[r²SCAN on HSE06 geometries] hafnia (Pca21), point defect Zr_Hf, charge -1, spin 1/2, about C1 symmetry, nucleus: Hf with 7 O at 2.07 to 2.34 Å, 3.27 Å from the atom with the most spin (remark: hardly checked against measurements for such a metal; the electron may be partly the host's own; the isotropic part lacks core polarization): A_iso(¹⁷⁷Hf) = -21.7 MHz, axial part (A∥ − A_iso)/2 of the ¹⁷⁷Hf hyperfine tensor = 2.23 MHz
[PBEsol on HSE06 geometries] hafnium silicate (I41/amd), substitutional vanadium on the Hf site, charge -2, spin 3/2, about C2v symmetry, nucleus: Hf with 8 O at 2.06 to 2.31 Å, 3.44 Å from the atom with the most spin, mean of 2 alike (remark: hardly checked against measurements for such a metal; the isotropic part lacks core polarization): A_iso(¹⁷⁷Hf) = 2.68 MHz, axial part (A∥ − A_iso)/2 of the ¹⁷⁷Hf hyperfine tensor = 0.12 MHz